First-principles data

- hexagonal ThTiSi3 (P6_3/mmc, hexagonal): r2SCAN meta-GGA 400–700 nm absorption cross section per volume of a sphere in water in the small-particle limit 11 μm²/μm³, 700–1350 nm absorption cross section per volume of a sphere in water in the small-particle limit 4.4 μm²/μm³
- YAsSe (P4/nmm): r2SCAN meta-GGA 400–700 nm absorption cross section per volume of a sphere in water in the small-particle limit 23 μm²/μm³, 700–1350 nm absorption cross section per volume of a sphere in water in the small-particle limit 3.8 μm²/μm³